unsupported (111) nanosheet comprising 5 cationic layers of orthorhombic Pca21-HfO2, c-axis polarization, NH-for-O substitution on both sides of the slab (2 per side, cell area 45 Å²) / r²SCAN+rVV10 (remark: not checked against measurements) / mean bond length of NH2 bound to 2 cations (at the polarization's negative face): 2.29 Å / mean Bader charge of NH2 bound to 2 cations (at the polarization's negative face): -0.62 e / mean bond length of O bound to 2 cations (at the polarization's negative face): 1.99 Å / mean Bader charge of O bound to 2 cations (at the polarization's negative face): -1.27 e / mean bond length of O bound to 3 cations (at the polarization's negative face): 2.14 Å / mean Bader charge of O bound to 3 cations (at the polarization's negative face): -1.34 e